Simulation summary

GGA-PBEsol run on barium iodide (BaI₂) in P6̄2m finished: calculated minimum direct band gap = 2.811 eV
PBE+D3 run on AlZnC in F4̄3m finished: E_f = 0.81 eV/atom
GGA-PBE run on Zr₅SrBa₄O₁₅ in Cmmm finished: d_max from Zr to its first coordination shell = 2.119 Å
SevenNet-l3i5 (machine-learned potential) run on Ni₃Co₃Sb₂ in P4mm, [100] axis strained uniaxially by -0.5% finished: atomic volume = 12.8 Å³ per atom
GGA-PBE run on Ca2TiNbO6 in P4/mmm, on the lattice of Sr2TiNbO6 finished: mean NN distance = 2.133 Å, average Ca-site bond length (12 nearest neighbors) = 2.837 Å
GGA-PBE run on Cr₂HfCN₂ in P3̄m1, under 2 GPa (remark: doubtful) finished: average DOS within approximately ±0.4 eV of the Fermi level = 0.623 states/eV per atom
GGA-PBEsol run on silica (SiO₂) in Ima2 finished: d_max from O to its first coordination shell = 1.623 Å
PET-OMat-S (machine-learned potential) run on B₂NP in P3m1 finished: B0 = 210 GPa
GGA-PBEsol run on Ge₂SiN₄ in P2₁/m finished: unit-cell edge length a = 7.913 Å, lattice constant b = 3.035 Å, length of lattice vector c = 7.944 Å, D_calc = 4.588 g cm⁻³, mean NN distance = 1.784 Å, interaxial angle β in the conventional cell = 119.5 degrees
HSE run on TiHfPb₂O₆ in Amm2 (remark: doubtful: the step to a band edge, which was taken from another method's bands, may not hold here) finished: calculated Eg = 3.62 eV
optB88-vdW run on TaSi in P63/mmc, at 1.5 GPa (remark: without LO-TO splitting) finished: highest phonon wavenumber at q = 0 (without LO–TO splitting) = 456 1/cm
LDA run on NiCo₂Fe₃ in P4/mmm, [001] axis strained uniaxially by +3% finished: highest spin magnetic moment among all atomic sites = 2.547 μ_B, ΔE vs. the undeformed cell = 1.299 meV/atom, σ (uniaxial, tension positive) = 1.136 GPa
PET-OMat-S (machine-learned potential) run on In₂Sc₃N₅ in R3̄m finished: E_f = -1.05 eV/atom
HSE06@PBE run on PbCs₂Se₃ in C2/m, under 3 GPa finished: calculated minimum direct band gap = 0.881 eV
r²SCAN run on HgCdS₂ in P4̄m2, [110], [001] shear strain component = +2.25% finished: ΔE vs. the undeformed cell = 0.960 meV/atom, shear stress = 0.537 GPa
PET-MAD-S 1.6 (machine-learned potential) run on NiAs-type CuSn, ε = +1% along [0001], all other strain components zero finished: softest optical mode frequency at q = 0 (negative if unstable) = 97.73 1/cm
r²SCAN run on In₃Ag₂Au₃Pd₄ in P3̄m1, under 9 GPa finished: atomic volume = 16.3 Å³ per atom
GGA-PBEsol run on Cd₄SSe₂Te in Pmm2, [010] axis strained uniaxially by +2% finished: unit-cell edge length a = 4.346 Å, lattice constant b = 4.430 Å, length of lattice vector c = 11.99 Å, D_calc = 5.517 g cm⁻³, mean NN distance = 2.631 Å, minimum first-shell distance around Se = 2.641 Å
GLLB-SC run on MoW₂Se₆, 2D slab, constrained to the W₂MoS₆ lattice finished: hole effective mass (harmonic mean over directions) = 0.592 m_e
RPBE run on SnGe in Fmmm, [010], [100] shear strain component = +2.25% finished: average DOS within approximately ±0.2 eV of the Fermi level = 0.403 states/eV per atom
GGA-PBEsol run on brannerite-type thorium titanate, [001] axis strained uniaxially by +3% (remark: doubtful) finished: conduction-band effective mass = 1.66 m_e
GGA-PBE run on SnPb₃Se₄ in P4/mmm finished: unit-cell edge length a = 4.363 Å, length of lattice vector c = 12.39 Å, D_calc = 7.436 g cm⁻³, mean NN distance = 3.071 Å
PBE+D2 run on CoMnOS in Cm, [010] axis strained uniaxially by -2% finished: magnetization M = 0.00 μB/atom
r²SCAN run on W₂TaTiN₄ in P2/m, under 2.5 GPa finished: unit-cell edge length a = 5.288 Å, lattice constant b = 3.026 Å, length of lattice vector c = 5.325 Å, D_calc = 13.44 g cm⁻³, mean NN distance = 2.138 Å